Task: estimate the r2SCAN result for a Zn atom (bonded to 5 O; 3.53 Å from the defect) at an O vacancy (charge +2; the missing O was bonded to 2 In and 1 Ga; nearest metals In at 2.0 Å, Ga at 2.1 Å, Ga at 2.5 Å, In at 2.7 Å and Ga at 3.3 Å) in amorphous InGaZnO4 (cooled at 3 K/ps) (remark: not checked against measurements; a learned potential made the glass; without the cell's charged background, about 0.2 eV higher per unit of positive charge; with the core hole its sign may differ).
Answer: initial-state Zn 1s binding-energy shift (relative to its element's mean in the defect-free film) -0.11 eV and initial-state Zn 1s binding-energy shift (relative to the same atom without the defect) -0.02 eV

Q: What does r2SCAN give for a Zn atom (bonded to 4 O; 2.43 Å from the defect) at interstitial H (charge +1; as a hydroxyl; nearest metals Zn at 2.3 Å, Zn at 2.4 Å, In at 2.5 Å, In at 2.7 Å and Zn at 2.9 Å) in amorphous In-Zn oxide (In:Zn = 1:5) (remark: not checked against measurements; a learned potential made the glass; without the cell's charged background, about 0.2 eV higher per unit of positive charge; with the core hole its sign may differ)?
A: The initial-state Zn 1s binding-energy shift (relative to its element's mean in the defect-free film) is -0.04 eV and the initial-state Zn 1s binding-energy shift (relative to the same atom without the defect) is 0.14 eV.

Task: estimate the r2SCAN result for a Zn atom (with a share of the trapped electrons; neighbours O at 2.01, 2.04 and 2.08 Å; nearest metal Zn at 2.66 Å; 1.73 Å from the defect) at an O vacancy (charge 0; the missing O was bonded to 1 Ga and 3 Zn; nearest metals Zn at 1.7 Å, Zn at 1.7 Å, Zn at 1.9 Å, Ga at 2.1 Å and Ga at 3.3 Å) in non-crystalline In–Ga–Zn oxide with [In]:[Ga]:[Zn] = 1:3:6 (remark: not checked against measurements; a learned potential made the glass; with the core hole its sign may differ).
Answer: initial-state Zn 1s binding-energy shift (relative to its element's mean in the defect-free film) 0.70 eV and initial-state Zn 1s binding-energy shift (relative to the same atom without the defect) 0.82 eV

Q: What does r2SCAN give for a Zn atom (bonded to 4 O; 3.62 Å from the defect) at interstitial H (charge -1; as a hydroxyl; nearest metals In at 2.5 Å, In at 2.7 Å, In at 2.8 Å, In at 2.8 Å and In at 3.1 Å) in amorphous InZnO_x (In/Zn = 1/1) (remark: not checked against measurements; a learned potential made the glass; it may ionize in a larger cell; metals trap two of the electrons, and in HSE06 such forms are almost never as stable as charge +1; without the cell's charged background, about 0.2 eV higher per unit of positive charge; with the core hole its sign may differ)?
A: The initial-state Zn 1s binding-energy shift (relative to its element's mean in the defect-free film) is 0.18 eV and the initial-state Zn 1s binding-energy shift (relative to the same atom without the defect) is -0.03 eV.

Q: What does r2SCAN give for a Zn atom (bonded to 4 O; 3.16 Å from the defect) at an O vacancy with one H 2.5 Å away (charge -1; as H on metal; the missing O was bonded to 1 In and 3 Zn; the metals nearest to the vacant site are Zn at 1.5 Å, Zn at 1.7 Å, In at 2.1 Å, Zn at 2.1 Å and Zn at 3.1 Å) in amorphous InZnO_x (In/Zn = 1/3) (remark: not checked against measurements; a learned potential made the glass; it may ionize in a larger cell; metals trap two of the electrons, and in HSE06 such forms are almost never as stable as charge +1; without the cell's charged background, about 0.2 eV higher per unit of positive charge; with the core hole its sign may differ)?
A: The initial-state Zn 1s binding-energy shift (relative to its element's mean in the defect-free film) is -0.07 eV and the initial-state Zn 1s binding-energy shift (relative to the same atom without the defect) is -0.05 eV.

Task: estimate the r2SCAN result for a Zn atom (bonded to 4 O; 2.36 Å from the defect) at an O vacancy holding two H (charge 0; as two H on metals; the missing O was bonded to 4 Zn; nearest metals Zn at 2.0 Å, Zn at 2.1 Å, Zn at 2.4 Å, Zn at 2.8 Å and Zn at 2.9 Å) in amorphous GaZnO_x (Ga/Zn = 1/5) (remark: not checked against measurements; a learned potential made the glass; includes a lasting rearrangement of the glass; with the core hole its sign may differ).
Answer: initial-state Zn 1s binding-energy shift (relative to its element's mean in the defect-free film) 0.26 eV and initial-state Zn 1s binding-energy shift (relative to the same atom without the defect) 0.12 eV

Task: estimate the r2SCAN result for a Zn atom (bonded to 4 O; 3.94 Å from the defect) at an O vacancy (charge 0; the missing O was bonded to 3 In; nearest metals In at 1.9 Å, In at 2.0 Å, In at 2.6 Å, Ga at 2.7 Å and Ga at 3.2 Å) in non-crystalline In–Ga–Zn oxide with [In]:[Ga]:[Zn] = 2:1:3 (remark: not checked against measurements; a learned potential made the glass; with the core hole its sign may differ).
Answer: initial-state Zn 1s binding-energy shift (relative to its element's mean in the defect-free film) -0.03 eV and initial-state Zn 1s binding-energy shift (relative to the same atom without the defect) -0.03 eV

Task: estimate the r2SCAN result for a Zn atom (bonded to 4 O; 3.53 Å from the defect) at an O vacancy (charge +2; the missing O was bonded to 2 In and 1 Ga; nearest metals In at 2.3 Å, In at 2.3 Å, Ga at 3.2 Å, Ga at 3.3 Å and Ga at 3.3 Å) in non-crystalline In–Ga–Zn oxide with [In]:[Ga]:[Zn] = 1:1:2 (remark: not checked against measurements; a learned potential made the glass; includes a lasting rearrangement of the glass; without the cell's charged background, about 0.2 eV higher per unit of positive charge; with the core hole its sign may differ).
Answer: initial-state Zn 1s binding-energy shift (relative to its element's mean in the defect-free film) 0.74 eV and initial-state Zn 1s binding-energy shift (relative to the same atom without the defect) 0.05 eV

Task: estimate the r2SCAN result for a Zn atom (bonded to 4 O; to 5 O without the defect; 2.35 Å from the defect) at an O vacancy holding two H (charge 0; as two H on metals; the missing O was bonded to 1 In and 2 Zn; nearest metals Zn at 2.0 Å, In at 2.1 Å, Zn at 2.3 Å, In at 3.4 Å and In at 3.4 Å) in amorphous InZnO_x (In/Zn = 2/1) (remark: not checked against measurements; a learned potential made the glass; with the core hole its sign may differ).
Answer: initial-state Zn 1s binding-energy shift (relative to its element's mean in the defect-free film) -0.24 eV and initial-state Zn 1s binding-energy shift (relative to the same atom without the defect) 0.25 eV

Q: What does r2SCAN give for a Zn atom (bonded to 4 O; 3.99 Å from the defect) at an O vacancy holding one H (charge +1; as H on metal; the missing O was bonded to 2 In and 1 Zn; nearest metals Zn at 1.8 Å, In at 2.0 Å, In at 2.3 Å, In at 3.2 Å and Zn at 3.5 Å) in amorphous InZnO_x (In/Zn = 1/2) (remark: not checked against measurements; a learned potential made the glass; without the cell's charged background, about 0.2 eV higher per unit of positive charge; with the core hole its sign may differ)?
A: The initial-state Zn 1s binding-energy shift (relative to its element's mean in the defect-free film) is -0.08 eV and the initial-state Zn 1s binding-energy shift (relative to the same atom without the defect) is 0.13 eV.